Formula; Symmetry; Functional; Result; lab value
hafnium titanate; P-4m2; GW (G₀W₀@PBE); theoretical band gap 3.93 eV; HfTiO4 (orthorhombic, Pbcn): optical gap = 3.42 eV (film, annealed, indirect allowed transition, XPS Hf:Ti 0.38:0.62, optical absorption)
Cd1 Cl6 Ge2; P-3m1; optB88-vdW; volume 25.7 Å³ per atom; -